Computed values

When TiN (Fm-3m) is measured, the shear modulus is 176.2 GPa, the Young's modulus is 343 GPa, the C11 is 631 GPa (cubic), the C12 is 165 GPa (cubic), the C44 is 163 GPa (cubic) and the Poisson's ratio is 0.25. Within MACE-MPA-0 (machine-learned potential), osbornite (titanium nitride) is found to have a Voigt–Reuss–Hill shear modulus of 163.9 GPa, a Young's modulus E in the Hill approximation of 401.4 GPa, an elastic stiffness constant C$_{11}$ of 542.7 GPa, an elastic stiffness constant C$_{12}$ of 92.24 GPa, an elastic stiffness constant C$_{44}$ of 132.3 GPa and a VRH Poisson's ratio of 0.224.
Experimentally, Ge (Fd-3m) has a shear modulus of 54.5 GPa (isotropic aggregate from single-crystal data) and a Young's modulus of 130 GPa. Within PET-MAD-S 1.6 (machine-learned potential), ST12 germanium is found to have a Voigt–Reuss–Hill shear modulus of 42.20 GPa, a Young's modulus E in the Hill approximation of 101.3 GPa, an elastic stiffness constant C$_{11}$ of 142.4 GPa, an elastic stiffness constant C$_{12}$ of 25.96 GPa, an elastic stiffness constant C$_{13}$ of 28.69 GPa and an elastic stiffness constant C$_{33}$ of 75.54 GPa.
Within MACE-MPA-0 (machine-learned potential), CoCu (space group P$\bar{6}$m2) is found to have a Voigt–Reuss–Hill shear modulus of 59.21 GPa, a Young's modulus E in the Hill approximation of 158.4 GPa, an elastic stiffness constant C$_{11}$ of 278.4 GPa, an elastic stiffness constant C$_{12}$ of 175.1 GPa, an elastic stiffness constant C$_{13}$ of 74.30 GPa and an elastic stiffness constant C$_{33}$ of 273.0 GPa.
NaLaTi2O6 (space group Fm-3m) was studied in SevenNet-0 (machine-learned potential), where its Voigt–Reuss–Hill shear modulus equals 93.02 GPa, its Young's modulus E in the Hill approximation equals 237.3 GPa, its elastic stiffness constant C$_{11}$ equals 318.4 GPa, its elastic stiffness constant C$_{12}$ equals 105.3 GPa, its elastic stiffness constant C$_{44}$ equals 84.96 GPa and its VRH Poisson's ratio equals 0.276.
MgGeSn2O6 (space group R3) was studied in MACE-MPA-0 (machine-learned potential), where its Voigt–Reuss–Hill shear modulus equals 41.82 GPa, its Young's modulus E in the Hill approximation equals 113.0 GPa, its elastic stiffness constant C$_{11}$ equals 209.2 GPa, its elastic stiffness constant C$_{12}$ equals 133.6 GPa, its elastic stiffness constant C$_{13}$ equals 82.59 GPa and its elastic stiffness constant C$_{33}$ equals 154.0 GPa.
Li$_2$Ge$_5$ (space group P4/mbm) was studied in PET-OMAD-S (machine-learned potential), where its Voigt–Reuss–Hill shear modulus equals 29.01 GPa, its Young's modulus E in the Hill approximation equals 74.70 GPa, its elastic stiffness constant C$_{11}$ equals 89.80 GPa, its elastic stiffness constant C$_{12}$ equals 61.76 GPa, its elastic stiffness constant C$_{13}$ equals 26.20 GPa and its elastic stiffness constant C$_{33}$ equals 120.0 GPa.
Y$_7$GaN$_8$ (space group P$\bar{6}$m2) was studied in PET-OMAD-S (machine-learned potential), where its Voigt–Reuss–Hill shear modulus equals 45.70 GPa, its Young's modulus E in the Hill approximation equals 123.0 GPa and its VRH Poisson's ratio equals 0.346.
Within PET-MAD-S 1.6 (machine-learned potential), Cs$_2$PbF$_6$ (space group Fm$\bar{3}$m) (on the lattice of Cs2GeF6) is found to have a Voigt–Reuss–Hill shear modulus of 15.44 GPa, a Young's modulus E in the Hill approximation of 37.80 GPa, an elastic stiffness constant C$_{11}$ of 40.90 GPa, an elastic stiffness constant C$_{12}$ of 13.80 GPa, an elastic stiffness constant C$_{44}$ of 16.85 GPa and a VRH Poisson's ratio of 0.224.